Simulation summary

Formula; Case; Functional; Remark; Result
an isolated pair of neutral B and F atoms; lowest electronic state found, head-on collision, by centre-of-mass energy; scalar-relativistic Hartree-Fock; not checked against measurements; "minimum approach distance at an energy of 1000 eV 0.2103 angstrom; minimum approach distance at an energy of 3000 eV 0.113 angstrom"
free pair of neutral aluminum and arsenic atoms; lowest state identified, atoms colliding head-on, vs. initial relative kinetic energy; scalar-relativistic LDA; not checked against measurements; "minimum approach distance at an energy of 1000 eV 0.473 angstrom; minimum approach distance at an energy of 3000 eV 0.3136 angstrom"
free pair of neutral sodium and ruthenium atoms; lowest state identified, atoms colliding head-on, vs. initial relative kinetic energy; scalar-relativistic MP2; not checked against measurements; "minimum approach distance at an energy of 1000 eV 0.4925 angstrom; minimum approach distance at an energy of 3000 eV 0.3241 angstrom"
free pair of neutral strontium and tantalum atoms; lowest state identified, atoms colliding head-on, vs. initial relative kinetic energy; scalar-relativistic ωB97M-V; not checked against measurements; "minimum approach distance at an energy of 300 eV 0.939 angstrom; minimum approach distance at an energy of 1000 eV 0.692 angstrom; minimum approach distance at an energy of 3000 eV 0.511 angstrom"
free pair of neutral titanium and manganese atoms; lowest state identified, atoms colliding head-on, vs. initial relative kinetic energy; scalar-relativistic CCSD(T); not checked against measurements; "minimum approach distance at an energy of 30 eV 1.092 angstrom; minimum approach distance at an energy of 100 eV 0.878 angstrom; minimum approach distance at an energy of 300 eV 0.689 angstrom; minimum approach distance at an energy of 1000 eV 0.505 angstrom; minimum approach distance at an energy of 3000 eV 0.3377 angstrom"
free pair of neutral nitrogen and platinum atoms; lowest state identified, atoms colliding head-on, vs. initial relative kinetic energy; scalar-relativistic MP2; not checked against measurements; "minimum approach distance at an energy of 300 eV 0.671 angstrom; minimum approach distance at an energy of 1000 eV 0.4705 angstrom; minimum approach distance at an energy of 3000 eV 0.3166 angstrom"
an isolated pair of neutral Se and Ag atoms; lowest electronic state found, head-on collision, by centre-of-mass energy; scalar-relativistic MP2; not checked against measurements; "minimum approach distance at an energy of 1000 eV 0.646 angstrom; minimum approach distance at an energy of 3000 eV 0.4631 angstrom"
an isolated pair of neutral Cd and Re atoms; lowest electronic state found, head-on collision, by centre-of-mass energy; scalar-relativistic ωB97M-V; "not checked against measurements; lacks spin-orbit coupling, which matters here"; "minimum approach distance at an energy of 1 eV 2.421 angstrom; minimum approach distance at an energy of 3 eV 2.154 angstrom; minimum approach distance at an energy of 10 eV 1.834 angstrom; minimum approach distance at an energy of 30 eV 1.540 angstrom; minimum approach distance at an energy of 100 eV 1.228 angstrom"
free pair of neutral titanium and niobium atoms; lowest state identified, atoms colliding head-on, vs. initial relative kinetic energy; scalar-relativistic MP2; "not checked against measurements; far from CCSD(T), as second order isn't enough"; "minimum approach distance at an energy of 1 eV 1.512 angstrom; minimum approach distance at an energy of 3 eV 1.475 angstrom; minimum approach distance at an energy of 10 eV 1.375 angstrom; minimum approach distance at an energy of 30 eV 1.228 angstrom"
free pair of neutral calcium and iridium atoms; lowest state identified, atoms colliding head-on, vs. initial relative kinetic energy; scalar-relativistic CCSD(T); "not checked against measurements; lacks spin-orbit coupling, which matters here"; "minimum approach distance at an energy of 1 eV 1.770 angstrom; minimum approach distance at an energy of 3 eV 1.672 angstrom; minimum approach distance at an energy of 10 eV 1.507 angstrom; minimum approach distance at an energy of 30 eV 1.314 angstrom; minimum approach distance at an energy of 100 eV 1.071 angstrom"
an isolated pair of neutral N and I atoms; lowest electronic state found, head-on collision, by centre-of-mass energy; scalar-relativistic MP2; not checked against measurements; "minimum approach distance at an energy of 1000 eV 0.4586 angstrom; minimum approach distance at an energy of 3000 eV 0.2924 angstrom"
free pair of neutral cesium and platinum atoms; lowest state identified, atoms colliding head-on, vs. initial relative kinetic energy; scalar-relativistic MP2; not checked against measurements; "minimum approach distance at an energy of 300 eV 1.032 angstrom; minimum approach distance at an energy of 3000 eV 0.571 angstrom"
neutral Cd atom interacting with a second neutral Cd atom in vacuum; lowest state identified, atoms colliding head-on, vs. initial relative kinetic energy; scalar-relativistic ωB97M-V; not checked against measurements; "minimum approach distance at an energy of 1000 eV 0.714 angstrom; minimum approach distance at an energy of 3000 eV 0.516 angstrom"
an isolated pair of neutral C and Kr atoms; lowest electronic state found, head-on collision, by centre-of-mass energy; scalar-relativistic MP2; not checked against measurements; "minimum approach distance at an energy of 1 eV 1.873 angstrom; minimum approach distance at an energy of 3 eV 1.598 angstrom; minimum approach distance at an energy of 10 eV 1.320 angstrom; minimum approach distance at an energy of 30 eV 1.084 angstrom; minimum approach distance at an energy of 100 eV 0.829 angstrom; minimum approach distance at an energy of 300 eV 0.592 angstrom"
an isolated pair of neutral Xe and Cs atoms; lowest electronic state found, head-on collision, by centre-of-mass energy; scalar-relativistic ωB97M-V; not checked against measurements; "minimum approach distance at an energy of 1000 eV 0.757 angstrom; minimum approach distance at an energy of 3000 eV 0.540 angstrom"
free pair of neutral beryllium and iron atoms; lowest state identified, atoms colliding head-on, vs. initial relative kinetic energy; scalar-relativistic r2SCAN; not checked against measurements; "minimum approach distance at an energy of 1 eV 1.481 angstrom; minimum approach distance at an energy of 3 eV 1.332 angstrom; minimum approach distance at an energy of 10 eV 1.096 angstrom; minimum approach distance at an energy of 30 eV 0.872 angstrom; minimum approach distance at an energy of 100 eV 0.655 angstrom; minimum approach distance at an energy of 300 eV 0.4612 angstrom"
free pair of neutral chlorine and argon atoms; lowest state identified, atoms colliding head-on, vs. initial relative kinetic energy; scalar-relativistic CCSD(T); "not checked against measurements; less sure, as one determinant describes the pair poorly"; minimum approach distance at an energy of 3000 eV 0.2866 angstrom
free pair of neutral titanium and platinum atoms; lowest state identified, atoms colliding head-on, vs. initial relative kinetic energy; scalar-relativistic MP2; not checked against measurements; "minimum approach distance at an energy of 300 eV 0.852 angstrom; minimum approach distance at an energy of 1000 eV 0.636 angstrom; minimum approach distance at an energy of 3000 eV 0.4543 angstrom"
free pair of neutral potassium and arsenic atoms; lowest state identified, atoms colliding head-on, vs. initial relative kinetic energy; scalar-relativistic LDA; not checked against measurements; "minimum approach distance at an energy of 1000 eV 0.526 angstrom; minimum approach distance at an energy of 3000 eV 0.3552 angstrom"
an isolated pair of neutral Tc and Hf atoms; lowest electronic state found, head-on collision, by centre-of-mass energy; scalar-relativistic MP2; "not checked against measurements; lacks spin-orbit coupling, which matters here; less sure, as one determinant describes the pair poorly; far from CCSD(T), as second order isn't enough"; "minimum approach distance at an energy of 1 eV 1.586 angstrom; minimum approach distance at an energy of 3 eV 1.552 angstrom; minimum approach distance at an energy of 10 eV 1.471 angstrom; minimum approach distance at an energy of 30 eV 1.334 angstrom"
free pair of neutral iridium and lead atoms; lowest state identified, atoms colliding head-on, vs. initial relative kinetic energy; scalar-relativistic LDA; not checked against measurements; "minimum approach distance at an energy of 300 eV 1.045 angstrom; minimum approach distance at an energy of 1000 eV 0.795 angstrom; minimum approach distance at an energy of 3000 eV 0.598 angstrom"
free pair of neutral lanthanum and bismuth atoms; lowest state identified, atoms colliding head-on, vs. initial relative kinetic energy; scalar-relativistic MP2; not checked against measurements; "minimum approach distance at an energy of 300 eV 1.068 angstrom; minimum approach distance at an energy of 1000 eV 0.796 angstrom; minimum approach distance at an energy of 3000 eV 0.585 angstrom"
free pair of neutral germanium and rhenium atoms; lowest state identified, atoms colliding head-on, vs. initial relative kinetic energy; scalar-relativistic ωB97M-V; not checked against measurements; "minimum approach distance at an energy of 300 eV 0.893 angstrom; minimum approach distance at an energy of 1000 eV 0.666 angstrom; minimum approach distance at an energy of 3000 eV 0.492 angstrom"
free pair of neutral tin and tellurium atoms; lowest state identified, atoms colliding head-on, vs. initial relative kinetic energy; scalar-relativistic LDA; not checked against measurements; "minimum approach distance at an energy of 1 eV 1.924 angstrom; minimum approach distance at an energy of 3 eV 1.866 angstrom; minimum approach distance at an energy of 10 eV 1.725 angstrom; minimum approach distance at an energy of 30 eV 1.518 angstrom; minimum approach distance at an energy of 100 eV 1.242 angstrom; minimum approach distance at an energy of 300 eV 0.997 angstrom"